DFT results

Crystal  Symmetry  System  Functional  Result
ordered Ge0.5Si0.5O2  C2221, No. 20  (010)-plane biaxial strain: +0.5%  GGA-PBEsol  lowest zone-center optical phonon frequency (negative if imaginary) 62.40 1/cm; relative permittivity εr (electronic contribution, averaged over directions) 2.567; n_avg (long-wavelength limit, mean over directions) 1.602
GaAl6BN8  P3m1  -  GGA-PBEsol  lowest zone-center optical phonon frequency (negative if imaginary) 82.38 1/cm; relative permittivity εr (electronic contribution, averaged over directions) 4.818; n_avg (long-wavelength limit, mean over directions) 2.195; signed birefringence (nε − nω) 0.007
MoW2Ge  Ama2, No. 40  -  PET-OMat-S (machine-learned potential)  lowest zone-center optical phonon frequency (negative if imaginary) 99.16 1/cm
Sr2SiCN4  C2/m, No. 12  -  MACE-MPA-0 (machine-learned potential)  lowest zone-center optical phonon frequency (negative if imaginary) 86.38 1/cm
Zr3MoCN3  P4/mmm, No. 123  -  GGA-PBEsol  lowest zone-center optical phonon frequency (negative if imaginary) 50.71 1/cm
BeHg4Se5  I-4, No. 82  -  PET-OMat-S (machine-learned potential)  lowest zone-center optical phonon frequency (negative if imaginary) 24.66 1/cm
CsNa2TaSe4  I-42m, No. 121  -  GGA-PBEsol  lowest zone-center optical phonon frequency (negative if imaginary) 35.29 1/cm
La6UO12  R-3, No. 148  (0001)-plane biaxial strain: +0.5%  GGA-PBEsol  lowest zone-center optical phonon frequency (negative if imaginary) 89.10 1/cm; relative permittivity εr (electronic contribution, averaged over directions) 4.683; n_avg (long-wavelength limit, mean over directions) 2.164; signed birefringence (nε − nω) -0.059